According to rev-vdW-DF2, decomposition of adsorbed Ru(CO)5 to adsorbed Ru(CO)4 and adsorbed CO on Ru(0001) with 10.1 preadsorbed O atoms per nm² (1.59 nm² cell) (remark: this method missed its lab check on clean surfaces' barriers; an adsorbed state may be short-lived; the top lies below the separated reactants or products) has an activation barrier from the adsorbed reactant of -0.01 eV.